DFT results

When rhombohedral Ni7W6 (R-3m) is calculated with PBEsol, the K0 is 298 GPa.
We ran rVV10 on monoclinic Ga3In3STe5 (Cm) and found that its K0 is 23 GPa.
When orthorhombic ScSbO4 (Cmmm) is calculated with r2SCAN, the K0 is 193 GPa.
When rhombohedral Sr3Ba3Ge2O2 (R-3m) is calculated with MACE-MPA-0 (machine-learned potential), the K0 is 45 GPa.
When monoclinic Cd5S2Se2Te (Cm) is calculated with PBEsol, the K0 is 52 GPa.
We ran PET-OMat-S (machine-learned potential) on monoclinic Ga8Ni3CoBa4 (Cm) and found that its K0 is 45 GPa.
When trigonal SnLaCsF6 (P321) is calculated with PET-MAD-S 1.6 (machine-learned potential), the K0 is 48 GPa.
When Li2HPS4 (P1) is calculated with PET-OMAD-S (machine-learned potential), the K0 is 22 GPa.
When tetragonal Ag2LiPSe4 (I-42m) is calculated with PET-OMAD-S (machine-learned potential), the K0 is 42 GPa.
We ran SevenNet-l3i5 (machine-learned potential) on orthorhombic Mn2SrSi2 (Fmmm) and found that its K0 is 62 GPa.
We ran PBEsol on tetragonal Al2Ag3NiTi6 (I4mm) and found that its K0 is 126 GPa.
When TaNiSi (P-62m) is calculated with SevenNet-l3i5 (machine-learned potential), the K0 is 202 GPa.
When ScCoCuIn (F-43m) is calculated with PBEsol, the K0 is 124 GPa.
We ran PBEsol on orthorhombic PtPdLa4N4 (Cmmm) and found that its K0 is 125 GPa.
When monoclinic Te4AsP3S2 (Cm) is calculated with PET-OMAD-S+D3(BJ) (machine-learned potential) (remark: doubtful: it relaxed to a cell whose proportions differ from the given one's by over 8%), the K0 is 47 GPa.
We ran PET-OMat-S (machine-learned potential) on hexagonal Sc4P3Te (P6_3/mmc) and found that its K0 is 86 GPa.